clean (111) surface of iridium, band of the C-C stretch of CH bonded to two C and Ru (the lower in wavenumber of 2 such; one mode per cell) at the reacting site after the step RuCp2 → Ru(C5H5)* + C5H5*, cell area 1.0 nm² | r²SCAN+rVV10 (remark: not checked against measurements; the product may have lower forms) | infrared intensity (per cell, field normal to the surface) 5.1 km/mol
(100) germanium with a 2×1 dimer reconstruction and every dimer atom singly H-terminated, etch step (*Ge)2(*GeH)Ge• + NF3(g) → (*Ge)2(*GeH)GeF + NF2(g) (the dangling bond taking F from NF3), 1.28 nm² surface cell | HSE06-D3(BJ)//r²SCAN+rVV10 (remark: its k-points omit Γ, so the gap may be too wide) | calculated gap of the thin slab with its surface states (before the step) 1.09 eV | highest occupied level of the slab (before the step, relative to vacuum) -5.11 eV | lowest unoccupied level of the slab (before the step, relative to vacuum) -4.02 eV | calculated gap of the thin slab with its surface states (at the transition state) 1.05 eV | calculated gap of the thin slab with its surface states (after the step, with any gaseous product gone) 1.75 eV | highest occupied level of the slab (after the step, with any gaseous product gone, relative to vacuum) -5.42 eV
ZnO (space group P63mc) with 1.39% Lu occupancy of the Zn sites (5.9×10²⁰ Lu atoms per cm³), neutral dopants in a periodic supercell, undoped r2SCAN lattice parameters, without SOC | LAK on r²SCAN geometries (remark: not checked against measurements) | band velocity relative to the undoped band's (corrected for the array's band folding, at the Fermi surface) 1 | spectral weight kept by the unfolded band (at the Fermi surface) 99 % | share of the band on Lu (at the Fermi surface) 0.8 % | share of the band on the replaced atom before doping (at the Fermi surface) 0.7 %
2H-AlN, C_{N}–Hᵢ center, charge +4, C1 symmetry, local vibrational mode: the 4th highest of 4, mainly a stretch of N-C | r²SCAN (remark: the structure may be metastable in r2SCAN; may lie within the host's longitudinal optical band) | isotope shift of the harmonic wavenumber (¹³C in place of ¹²C at the defect's C) -17.0 cm-1 | isotope shift of the harmonic wavenumber (¹⁵N in place of ¹⁴N at an N 1.50 Å from the defect's C) -10.3 cm-1
InP (F4̄3m), C on P's site at the In core of the 30° Shockley partial, Burgers vector 1/6⟨112⟩, line along ⟨110⟩, glide plane (111), core structure: glide set, with its core atoms paired along the line, one defect per 16.7 Å of line | r²SCAN (remark: this method missed its lab check in Si; includes the potential of a charged line, which depends on the cell) | binding energy to the dislocation (positive if they attract, Fermi level 0.56 eV above the valence band) 0.70 eV | binding energy to the dislocation (positive if they attract, Fermi level 1.01 eV above the valence band) 0.04 eV
bare Cu(111), C atom (bonded to H, C and Co, and to 3 Cu of the surface) of intact adsorbed dicobalt hexacarbonyl tert-butylacetylene, coverage 0.67 per nm² | r²SCAN ΔSCF on r²SCAN+rVV10 geometries (remark: its lab check passed, but had no case like this; partly dissociated, with a bond stretched by over 18%) | core-level C 1s binding energy (from the Fermi level, calibrated to one measured line) 283.34 eV
GaAs (F4̄3m), interstitial Zn at the As core of the Lomer edge dislocation, Burgers vector 1/2⟨110⟩, line along ⟨110⟩, glide plane (001), core structure: 5/7 ring, one defect per 16.0 Å of line | HSE06 on r²SCAN geometries (remark: the same calculation in r2SCAN missed its lab check in Si; may be much too strong, as the cell's other dislocations add to the shear; the crystal between the cell's cores is strongly sheared) | binding energy to the dislocation (positive if they attract, Fermi level 0.28 eV above the valence band) 0.48 eV | binding energy to the dislocation (positive if they attract, Fermi level 0.69 eV above the valence band) 1.30 eV
Mg at the W Σ3 (111) symmetric tilt GB with [11̄0] tilt axis (bcc), solute swapped for a W atom 2.0 Å from the plane of the boundary, one per 0.70 nm² of boundary area | r²SCAN (remark: this method missed its lab check) | segregation energy from a substitutional site in bulk W (negative if bound) -0.49 eV